Calculated properties

Crystal & Case & Theory & Remark & Result \\
\hline
the reaction Ru(CH2CHCHCH2)(CO)2* → Ru(CO)2* + CH2CHCHCH2* on Ru(0001) & - & harmonic transition-state theory on rev-vdW-DF2 & this method missed its lab check on barriers; the saddle has no imaginary mode on a rigid slab & log10(k$_{f}$/s⁻¹) at 200 °C 10.4; log10(k$_{f}$/s⁻¹) at 300 °C 10.8; log10(k$_{f}$/s⁻¹) at 400 °C 11.1; log10 of the reverse rate constant in s⁻¹ at 300 °C, per site at unit coverages 7.6 \\
decomposition of chemisorbed or physisorbed AlH$_{2}$F to surface-bound AlHF and H on Al/Rh-terminated RhAl(110) & - & harmonic transition-state theory on RPBE//rev-vdW-DF2 & - & log10(k$_{f}$/s⁻¹) at 200 °C 12.9; log10(k$_{f}$/s⁻¹) at 300 °C 12.9; log10(k$_{f}$/s⁻¹) at 400 °C 12.9; log10 of the reaction probability per incident gas molecule at 300 °C 0.0 \\
the reaction W(CH)* → W* + CH* on W(110) & - & harmonic transition-state theory on optB88-vdW//rev-vdW-DF2 & the same calculation in rev-vdW-DF2 missed its lab check on barriers & log10(k$_{f}$/s⁻¹) at 200 °C 11.4; log10(k$_{f}$/s⁻¹) at 300 °C 11.6; log10(k$_{f}$/s⁻¹) at 400 °C 11.7; log10 of the reverse rate constant in s⁻¹ at 300 °C, per site at unit coverages 8.3 \\
dissociation of C$_{2}$H$_{6}$* into C$_{2}$H$_{5}$* and H* on N-terminated ε-TaN(10$\bar{1}$1) & - & harmonic transition-state theory on RPBE//rev-vdW-DF2 & - & log10(k$_{f}$/s⁻¹) at 200 °C 9.5; log10(k$_{f}$/s⁻¹) at 300 °C 10.1; log10(k$_{f}$/s⁻¹) at 400 °C 10.5; log10 of the reverse rate constant in s⁻¹ at 300 °C, per site at unit coverages 5.5; log10 of the reaction probability per incident gas molecule at 300 °C -5.3 \\
Ni(CH$_{2}$CHCH$_{2}$)$_{2}$(ads) → Ni(CH$_{2}$CHCH$_{2}$)(ads) + CH$_{2}$CHCH$_{2}$(ads) on mixed-terminated (Al/Ni) NiAl(110) & - & harmonic transition-state theory on rev-vdW-DF2 & this method missed its lab check on barriers & log10(k$_{f}$/s⁻¹) at 200 °C 11.9; log10(k$_{f}$/s⁻¹) at 300 °C 12.2; log10(k$_{f}$/s⁻¹) at 400 °C 12.5; log10 of the reverse rate constant in s⁻¹ at 300 °C, per site at unit coverages 7.1; log10 of the reaction probability per incident gas molecule at 300 °C 0.0 \\
reaction cyclo[CH(SiH)CHCHCHCH]* → cyclo[CH(Si)CHCHCHCH]* + H* on Si-terminated C49-TiSi2(021) (axes a < c < b) & - & harmonic transition-state theory on optB88-vdW//rev-vdW-DF2 & the same calculation in rev-vdW-DF2 missed its lab check on barriers & log10(k$_{f}$/s⁻¹) at 200 °C 8.3; log10(k$_{f}$/s⁻¹) at 300 °C 9.5; log10(k$_{f}$/s⁻¹) at 400 °C 10.4; log10 of the reverse rate constant in s⁻¹ at 300 °C, per site at unit coverages 7.0 \\
SiH$_{3}$SiHSiH$_{3}$* → SiH$_{3}$SiH* + SiH$_{3}$* on Si-terminated IrSi(011) (b < a < c) & - & harmonic transition-state theory on optB88-vdW//rev-vdW-DF2 & the same calculation in rev-vdW-DF2 missed its lab check on barriers; an adsorbate has partly split & log10(k$_{f}$/s⁻¹) at 200 °C 5.7; log10(k$_{f}$/s⁻¹) at 300 °C 6.8; log10(k$_{f}$/s⁻¹) at 400 °C 7.6 \\
SiH$_{2}$OC(CH$_{3}$)(CHC(CH$_{3}$)(O))* → SiHOC(CH$_{3}$)(CHC(CH$_{3}$)(O))* + H* on Mo(111) & - & harmonic transition-state theory on r2SCAN+rVV10//rev-vdW-DF2 & the same calculation in rev-vdW-DF2 missed its lab check on barriers & log10(k$_{f}$/s⁻¹) at 200 °C 11.4; log10(k$_{f}$/s⁻¹) at 300 °C 11.7; log10(k$_{f}$/s⁻¹) at 400 °C 11.9; log10 of the reverse rate constant in s⁻¹ at 300 °C, per site at unit coverages 9.0 \\
reaction CoCp(CO)2* → Co(cyclo[CCHCHCHCH])(CO)2* + H* on Si-terminated CoSi2(111) & - & harmonic transition-state theory on optB88-vdW//rev-vdW-DF2 & the same calculation in rev-vdW-DF2 missed its lab check on barriers & log10(k$_{f}$/s⁻¹) at 200 °C 3.8; log10(k$_{f}$/s⁻¹) at 300 °C 5.3; log10(k$_{f}$/s⁻¹) at 400 °C 6.4; log10 of the reverse rate constant in s⁻¹ at 300 °C, per site at unit coverages 4.4; log10 of the reaction probability per incident gas molecule at 300 °C -2.0 \\
the reaction Si2H6* + I* → SiH3SiH2* + HI* on Si-terminated tetragonal MoSi2(112) & - & harmonic transition-state theory on RPBE//rev-vdW-DF2 & - & log10 of the site-normalized forward rate constant in s⁻¹ at unit coverages, 200 °C -1.6; log10 of the site-normalized forward rate constant in s⁻¹ at unit coverages, 300 °C 0.8; log10 of the site-normalized forward rate constant in s⁻¹ at unit coverages, 400 °C 2.5; log10 of the reverse rate constant in s⁻¹ at 300 °C, per site at unit coverages 6.2 \\
surface reaction CHCCHO_ads → HCO_ads + CHC_ads over Co(0001) & - & harmonic transition-state theory on optB88-vdW//rev-vdW-DF2 & the same calculation in rev-vdW-DF2 missed its lab check on barriers & log10(k$_{f}$/s⁻¹) at 200 °C 5.1; log10(k$_{f}$/s⁻¹) at 300 °C 6.5; log10(k$_{f}$/s⁻¹) at 400 °C 7.5; log10 of the reverse rate constant in s⁻¹ at 300 °C, per site at unit coverages 8.8; log10 of the reaction probability per incident gas molecule at 300 °C 0.0 \\
reaction Ir(Me-amd)(CO)2* → Ir(CO)2* + Me-amd* on Ir(111) & Me-amd: N,N'-dimethylacetamidinate & harmonic transition-state theory on RPBE//rev-vdW-DF2 & DFT didn't follow the whole path & log10(k$_{f}$/s⁻¹) at 200 °C 1.7; log10(k$_{f}$/s⁻¹) at 300 °C 3.2; log10(k$_{f}$/s⁻¹) at 400 °C 4.3; log10 of the reverse rate constant in s⁻¹ at 300 °C, per site at unit coverages 3.6; log10 of the reaction probability per incident gas molecule at 300 °C -3.3 \\
fragmentation of surface-bound RuCl(CO) into RuCl and CO adsorbates on Al-terminated RuAl(100) after preadsorption of 5.6 × 10¹⁴ C atoms/cm² & supercell area of 1.07 nm² & harmonic transition-state theory on r2SCAN+rVV10//rev-vdW-DF2 & the same calculation in rev-vdW-DF2 missed its lab check on clean surfaces' barriers; the surface itself rearranges; the layer rearranges into a higher form than its reference, and a lower one may exist; the barrier may be too high, as the path starts above the reactants' lowest state; the barrier may be too low, as DFT didn't follow the whole path & log10(k$_{f}$/s⁻¹) at 200 °C -4.7; log10(k$_{f}$/s⁻¹) at 300 °C -1.7; log10(k$_{f}$/s⁻¹) at 400 °C 0.4; log10 of the reverse rate constant in s⁻¹ at 300 °C, per site at unit coverages -0.6 \\
NO* dissociation to N* and O* on Ru/Si-terminated RuSi(110) (CsCl structure) & - & harmonic transition-state theory on rev-vdW-DF2 & this method missed its lab check on barriers & log10(k$_{f}$/s⁻¹) at 200 °C 5.5; log10(k$_{f}$/s⁻¹) at 300 °C 6.6; log10(k$_{f}$/s⁻¹) at 400 °C 7.4; log10 of the reverse rate constant in s⁻¹ at 300 °C, per site at unit coverages -7.1 \\
CCHCHCHCCC(ads) → CCHCHCHC(ads) + C2(ads) on mixed-terminated (Al/Co) CoAl(110) & - & harmonic transition-state theory on r2SCAN+rVV10//rev-vdW-DF2 & the same calculation in rev-vdW-DF2 missed its lab check on barriers; the slab's lower magnetic state isn't used & log10(k$_{f}$/s⁻¹) at 200 °C 10.3; log10(k$_{f}$/s⁻¹) at 300 °C 10.8; log10(k$_{f}$/s⁻¹) at 400 °C 11.1 \\
MoO$_{2}$(HBr)(NH)* → MoO$_{2}$(NH)* + HBr* on the Mo/N-terminated β-Mo$_{2}$N(001) surface & - & harmonic transition-state theory on optB88-vdW//rev-vdW-DF2 & the same calculation in rev-vdW-DF2 missed its lab check on barriers; only an estimate, as no saddle converged & log10(k$_{f}$/s⁻¹) at 200 °C 7.4; log10(k$_{f}$/s⁻¹) at 300 °C 8.4; log10(k$_{f}$/s⁻¹) at 400 °C 9.1; log10 of the reverse rate constant in s⁻¹ at 300 °C, per site at unit coverages 6.4 \\